Calculated properties

We ran r²SCAN+rVV10 on the reaction C3H9OSi* + H* → C3H10OSi at a full inhibitor layer of (dimethylamino)trimethylsilane (bound by SiMe3(NMe2) + H* → SiC3H9* + C2H7N; 2.8 per nm²) on Cu2O(100) with 5.6 bridging OH/nm² (model of native copper oxide) (lateral cell area: 1.43 nm²) (remark: an unconfirmed saddle) and found that its dTS(H–O) of the bond formed in the reaction is 0.99 Å, its O–H separation at the saddle point for the bond that breaks is 2.14 Å, its O-Cu interatomic distance at the TS geometry (shorter of two bonds broken in the reaction) is 2.08 Å, its oxygen–copper distance in the transition state for the longer of the two such bonds broken in the reaction is 2.08 Å and its lower bound on the imaginary frequency of the transition state is 39 1/cm.
We ran LDA on O-deficient orthorhombic Pca2_1 ZrO2 with uncompensated vacancies on 1.56% of the O sites (epitaxial (111) film, in-plane biaxial strain of +2%, Zr32O63 supercell) (remark: not checked against measurements) and found that its one third of the trace of the static dielectric tensor at fixed strain is 26.9, its out-of-plane static relative permittivity of the film, strain-clamped is 26.0, its direction-averaged optical permittivity is 5.79, its static dielectric constant for E ∥ a (long axis), clamped cell is 22.7, its b-axis static k value at fixed strain is 29.2 and its εcc(0) at fixed strain, c being the polar axis is 28.9.
When the gas-phase ion-pair formation e⁻ + Ge(vinyl)3 → Ge(vinyl)2⁺ + C2H3⁻ + e⁻ is calculated with PBE0-D3(BJ)//ωB97X-D3(BJ) (remark: not checked against measurements), the reaction threshold energy from thermochemistry at 0 K is 9.55 eV.
When EtOH adsorbed on bare C54-TiSi2(001) (non-dissociative adsorption, θ = 0.64 nm⁻²) is calculated with rev-vdW-DF2 (remark: not checked against measurements; the thin slab distorts; the surface is metastable, as it has a lower form), the adsorption energy E_ads (negative = exothermic) is -1.15 eV.
When a Zn atom (bonded to 4 O and 1 H; to 4 O without the defect; 1.90 Å from the defect) at interstitial H (charge -1; as H on metal; nearest metals Zn at 1.6 Å, Zn at 1.9 Å, Zn at 2.4 Å, Zn at 2.4 Å and Zn at 2.9 Å) in a-InZnO (In:Zn = 1:5) is calculated with r2SCAN (remark: such values missed their lab check; a learned potential made the glass; usually not the lowest form at this charge), the ⁶⁷Zn quadrupole coupling constant (C_Q) is -23.9 MHz and the electric field gradient asymmetry parameter is 0.17.
We ran PW6B95-D3(BJ)//ωB97X-D3(BJ) on the insertion reaction NbF5 + SiCl2 → Nb(SiCl2F)F4 in the gas phase (remark: the same calculation in ωB97M-V missed its lab check on transition metals' reaction enthalpies) and found that its H(products) − H(reactants) at 298 K is -118.0 kJ/mol.
When SiH4 adsorbed on bare Si(100) in the p(2×2) buckled-dimer reconstruction (in-plane cell area 1.18 nm², pressure of the gas 10 Pa) is calculated with transition-state theory on optB88-vdW//r²SCAN+rVV10 (remark: not checked against measurements), the log₁₀ of the equilibrium fractional surface coverage of the undissociated molecule at 250 °C, reactions excluded is -7.0.
We ran vdW-DF2 on AlMe2Cl on clean W(110) (non-dissociative adsorption, θ = 0.88 nm⁻²) (remark: the same calculation in r2SCAN+rVV10 missed its lab check; at best metastable, as a reacted form is lower in r2SCAN+rVV10) and found that its E_ads (vs. ½ [AlMe2Cl]2) is -0.65 eV.